DFT results

formula, symmetry, system, theory, result
MgCdSi2P4, I-4, -, r2SCAN, energy of formation -0.41 eV per atom
MoO₆Sc₂, "P4₂/mnm, no. 136", -, r2SCAN, static permittivity 52.4
Co₃Ga₄Mn, "Cm, no. 8", -, r2SCAN, bulk modulus 138 GPa
Ge₄S₃Te, "P1̄, no. 2", -, r²SCAN+rVV10, calculated band gap 1.10 eV
LuInO3, R-3, -, Boltzmann equation in the hybrid HSE06, "share of the lattice thermal conductivity that is tunnelling between modes at 300 K by the Boltzmann equation in HSE06 2.63 %; ratio of the best direction's lattice thermal conductivity to the worst's at 300 K by the Boltzmann equation in HSE06 1.01; lattice thermal conductivity in HSE06 at 300 K in the worst direction 11.0 W/(m K); mean width of the phonons, as a share of their frequency, at 300 K by the Boltzmann equation in HSE06 2.06 %; mean lattice thermal conductivity at 300 K by the Boltzmann equation in HSE06 11.06 W/(m K)"
CdGe2O5, P-1, "element: O, site: O3", BSE on r²SCAN, depth of the O K edge's first peak under the conduction band by the Bethe-Salpeter equation -1.5 eV; linear dichroism of the O K edge 2.57 Mb
Y3PtO, Cmcm, -, "the Boltzmann equation for a metal (r²SCAN, scaled by Ziman's formula, with PBEsol's spin-orbit correction)", "phonon-limited resistivity at 77 K by Ziman's formula in r2SCAN, with any correction for spin-orbit coupling 22.51 μΩ cm"
anti-Th3P4-type La₄Sb₃, -, -, r²SCAN+rVV10, density 6.75 g/cm³; energy above competing phases -2 meV/atom; cohesive energy 4.95 eV/atom; states at Fermi level 1.14 per eV per atom
thorium oxytelluride (ThOTe), "P4/nmm, no. 129", "temperature: 600, bands: hse06", "Boltzmann transport with scattering in proportion to the density of states (r²SCAN's bands fitted to HSE06's, with spin-orbit coupling)", "Seebeck coefficient without doping at 600 K, with scattering in proportion to the density of states 132 μV/K"
GaOSc₃, "Pm3̄m, no. 221", -, r²SCAN+rVV10, bulk modulus 115 GPa
CaLaMgTaO6, P21, -, r²SCANh, calculated band gap 5.79 eV
Ba2HfO4, I4/mmm, "gap: HSE06, wavelength: 589, thickness: 500", r²SCAN with independent particles and HSE06's gap, spread of the onset of absorption between polarisations 0.32 eV; absorption coefficient at 589 nm 0.00 per μm; limiting solar efficiency of a film 500 nm thick 0.0 %; electronic permittivity by independent particles 3.86; Abbe number 39.7